First-principles data

| Crystal | Symmetry | System | Functional | Theoretical minimum direct energy gap [eV] |
|---|---|---|---|---|
| ordered MgSe0.25Te0.75(010) surface | Cm | slab thickness = 11.3 Å | HSEsol | 3.195 |